First-principles data

We ran r2SCAN+rVV10 on Ni3AgSn3 (Cm, No. 8) (remark: doubtful: it includes the strain energy of another functional's geometry) and found that its E_form is -0.06 eV/atom. We ran HSE06 on CaAg2In (Fm-3m, No. 225) (remark: doubtful: it includes the strain energy of another functional's geometry) and found that its E_form is -0.30 eV/atom. When CsErS2 (R-3m, No. 166) is calculated with r2SCAN (remark: doubtful: it includes the strain energy of another functional's geometry), the E_form is -2.04 eV/atom. When Rb2CuTaSe4 (Fddd) is calculated with PET-OMat-S+D3(BJ) (machine-learned potential), the E_form is -0.91 eV/atom. We ran HSE06 on SrCa8Mg4 (I4/mmm, No. 139) and found that its E_form is -0.01 eV/atom. We ran PBEsol on LaIrNi2 (R3m, No. 160) and found that its E_form is -0.32 eV/atom. When LuH3 (P-3c1, No. 165) is calculated with BEEF-vdW, the E_form is -0.52 eV/atom. When PdAu2Zn6 (C2/m) is calculated with r2SCAN+SOC (remark: doubtful: it includes the strain energy of another functional's geometry), the E_form is -0.28 eV/atom. When Mg3Zr2 (R-3m, No. 166) is calculated with optB86b-vdW (remark: doubtful: it includes the strain energy of another functional's geometry), the E_form is 0.04 eV/atom. When SrLa5Au6 (Cmmm, No. 65) is calculated with SG4 (remark: doubtful: it includes the strain energy of another functional's geometry), the E_form is -0.68 eV/atom. We ran optPBE-vdW on CeAgAs2 (P4/nmm, No. 129) (remark: doubtful: it includes the strain energy of another functional's geometry) and found that its E_form is -0.75 eV/atom. We ran r2SCAN on Ba3Ag8 (Immm, No. 71) and found that its E_form is -0.22 eV/atom. We ran HSE06+D3(BJ) on a sheet of TaSeTe (P3m1) (1 layer) (remark: doubtful: it includes the strain energy of another functional's geometry) and found that its E_form is -0.41 eV/atom. When Zr5Ti4Ir4 (I4/m, No. 87) is calculated with HSE06 (remark: doubtful: it includes the strain energy of another functional's geometry), the E_form is -0.76 eV/atom. When KNa2VSe4 (I-42m) is calculated with HSE06, the E_form is -1.06 eV/atom. We ran SevenNet-l3i5 (machine-learned potential) on Sr3In2As4 (C2/m, No. 12) and found that its E_form is -0.83 eV/atom. We ran optB86b-vdW on MgZn3Se3Te (R3m, No. 160) (remark: doubtful: it includes the strain energy of another functional's geometry) and found that its E_form is -0.73 eV/atom. When NbNiPt (Pmmn, No. 59) is calculated with optB88-vdW (remark: doubtful: it includes the strain energy of another functional's geometry), the E_form is -0.48 eV/atom. We ran r2SCAN+D3(BJ) on a sheet of Be2H3BO5 (P1) (1 layer) and found that its E_form is -1.95 eV/atom. We ran TM on Ta2NbVO10 (P-4m2, No. 115) and found that its E_form is -2.64 eV/atom. We ran r2SCAN on ZrPt2Si2 (P4/nmm, No. 129) and found that its E_form is -0.97 eV/atom. When SrMgPd (Pnma) is calculated with optB88-vdW (remark: doubtful: it includes the strain energy of another functional's geometry), the E_form is -0.62 eV/atom. We ran PBEsol on BaAg2SnTeS2Se (P1) and found that its E_form is -0.68 eV/atom. When NaH3Si2O6 (Fdd2) is calculated with r2SCAN, the E_form is -2.18 eV/atom.